| formula | space group | case | functional | remark | total spin magnetic moment of the cell [Bohr magnetons] | largest atomic spin magnetic moment [Bohr magnetons] |
|---|---|---|---|---|---|---|
| ordered In0.25Ga0.25Al0.5N | P2221, orthorhombic | neutral missing aluminum atom (v_Al) (site 2 of 2), supercell size: 32 atoms | PBE+D4 | - | 3 | 0.758 |
| Ni2SiO4 | Fd-3m, cubic | substitutional boron on the silicon site (B_Si), 1/4 substitution | PBEsol | doubtful: the moment doesn't fit the electron count, so bands are partly filled on this k-mesh | 16.37 | 1.558 |